B27-titanium monoboride, (001)-oriented surface, 4.5 Å thick film
functional: revPBE
density of states within about 0.2 eV of the Fermi energy: 0.992 states/eV per atom

Ni2AgSn (Fm-3m), (110)-oriented surface, 4.3 Å thick film
functional: DFT-PBEsol
density of states within about 0.2 eV of the Fermi energy: 0.548 states/eV per atom